tetragonal BiPd₉Nb₂ (P4/mmm, #123), W atom occupying a Nb lattice site, 1 in 4 by r2SCAN => lattice constant a 3.967 Å, lattice constant c 12.21 Å, mean distance from the doped site to its 12 nearest neighbours 2.761 Å, change in volume per atom -0.303 %
orthorhombic ZrMnCu₂S₄ (Fmm2, #42), Mg atom occupying a Cu lattice site, 1 in 8 by PBEsol => lattice constant a 7.638 Å, lattice constant b 7.641 Å, lattice constant c 10.59 Å, mean distance from the doped site to its 4 nearest neighbours 2.452 Å, change in volume per atom -0.498 %
triclinic Zr₃Lu₄O₁₂ (P1, #1) by HSE06 => lattice constant a 6.297 Å, lattice constant b 6.318 Å, lattice constant c 6.326 Å
tetragonal NiRbC₂N₂Br (I4/mmm, #139) by r2SCAN => lattice constant a 7.068 Å, lattice constant c 11.51 Å